| compound | space group | method | result |
|---|---|---|---|
| Pt4BiP | C2/m | r²SCAN | number of 3p electrons per phosphorus atom in filled states 3.3; phosphorus 3p band centre (filled states only, Fermi level at zero) -6.10 eV |
| Mg-Rh-In compound Mg3Rh4In | R-3m | r²SCAN | number of 4d electrons per rhodium atom in filled states 8.7; rhodium 4d band centre (filled states only, Fermi level at zero) -1.82 eV; number of 5s electrons per indium atom in filled states 1.2; indium 5s band centre (filled states only, Fermi level at zero) -6.21 eV; number of 5p electrons per indium atom in filled states 2.3; indium 5p band centre (filled states only, Fermi level at zero) -3.24 eV |
| C18H13NO | C2/c | r2SCAN+rVV10 | number of 2p electrons per carbon atom in filled states 2.7; carbon 2p band centre (filled states only, valence band top at zero) -5.66 eV; number of 1s electrons per hydrogen atom in filled states 0.7; hydrogen 1s band centre (filled states only, valence band top at zero) -6.74 eV; number of 2p electrons per oxygen atom in filled states 4.0; oxygen 2p band centre (filled states only, valence band top at zero) -5.98 eV |
| Mg-In-Sn compound Mg2In2Sn3 | Cmmm | r²SCAN | number of 5p electrons per tin atom in filled states 2.6; tin 5p band centre (filled states only, Fermi level at zero) -3.25 eV |
| Zr4CON2 | P2/m | r²SCAN | number of 4d electrons per zirconium atom in filled states 2.6; zirconium 4d band centre (filled states only, Fermi level at zero) -4.12 eV; number of 2p electrons per carbon atom in filled states 3.3; carbon 2p band centre (filled states only, Fermi level at zero) -3.82 eV; number of 2p electrons per oxygen atom in filled states 5.0; oxygen 2p band centre (filled states only, Fermi level at zero) -6.90 eV |
| Ti-Ni-Sn compound Ti3Ni12Sn | P4/mmm | r²SCAN | number of 5p electrons per tin atom in filled states 3.0; tin 5p band centre (filled states only, Fermi level at zero) -4.85 eV |
| Zn(H2SO4)2(HSO4)2 | P21/c | r2SCAN+rVV10 | number of 3d electrons per zinc atom in filled states 10; zinc 3d band centre (filled states only, valence band top at zero) -3.43 eV; number of 1s electrons per hydrogen atom in filled states 0.4; hydrogen 1s band centre (filled states only, valence band top at zero) -8.51 eV; number of 3p electrons per sulfur atom in filled states 1.3; sulfur 3p band centre (filled states only, valence band top at zero) -6.47 eV |
| Fe-Ru-Ir compound Fe4RuIr3 | I4/mmm | r²SCAN | number of 3d electrons per iron atom in filled states 6.4; iron 3d band centre (filled states only, Fermi level at zero) -3.55 eV; number of 4d electrons per ruthenium atom in filled states 7.5; ruthenium 4d band centre (filled states only, Fermi level at zero) -2.51 eV; number of 5d electrons per iridium atom in filled states 8.1; iridium 5d band centre (filled states only, Fermi level at zero) -3.26 eV |